Calculated properties

formula; case; functional; remark; result
amorphous Co73Fe15B12; -; r2SCAN; a learned potential made the glass; density 8.35 g/cm^3
Al-Ti-B-Si-O glass (cation ratio Al:Ti:B:Si = 31:24:23:22); -; r2SCAN+rVV10; a learned potential made the glass; "density 2.708 g/cm^3; Young's modulus 76.998 GPa; average coordination number of the cations 4.100; average nearest-neighbor bond length 1.704 Å; energy of formation ΔE_f -2.994 eV atom⁻¹"
C:H glass (5 at.% H, 3.389 g/cm3); -; r2SCAN+rVV10; "a learned potential made the glass; the glass is under strong stress"; "harmonic specific heat at 100 K 0.0351 J/(g K); harmonic specific heat at 150 K 0.119 J/(g K); harmonic specific heat at 200 K 0.250 J/(g K); harmonic specific heat at 250 K 0.409 J/(g K); harmonic specific heat at 300 K 0.579 J/(g K); harmonic specific heat at 400 K 0.905 J/(g K)"
Zn-Sn-Ga-Al-O glass (cation ratio Zn:Sn:Ga:Al = 55:21:13:11); -; r2SCAN with HSE06's shift; a learned potential made the glass; RI at 633 nm 1.972
Zr₂Al₂O₇ glass; chlorine at the oxygen position (Cl_O), site average at E_F = E_v, μ values from the Cl₂ and O₂ molecules; HSE06; "this method failed its lab check; a learned potential made the glass; the carrier often lies away from the defect"; "formation energy of the defect with charge 0 4.44 eV; formation energy of the defect with charge -1 8.86 eV"
Si₂₇.₅B₁₂.₉O₂₉.₈N₂₉.₈ glass; -; r2SCAN+rVV10; a learned potential made the glass; "⟨Z*⟩ of B 2.06 e; ⟨Z*⟩ of N -2.09 e; ⟨Z*⟩ of O -1.78 e; ⟨Z*⟩ of Si 3.25 e"
Hf-Mg-O glass (cation ratio Hf:Mg = 78:22); -; r2SCAN+rVV10; a learned potential made the glass; "⟨Z*⟩ of Hf 4.90 e; ⟨Z*⟩ of Mg 2.19 e; ⟨Z*⟩ of O -2.42 e"
Hf-Nb-O glass (cation ratio Hf:Nb = 77:23); -; r2SCAN with HSE06's shift; a learned potential made the glass; "calculated Tauc gap 4.539 eV; RI at 633 nm 2.126"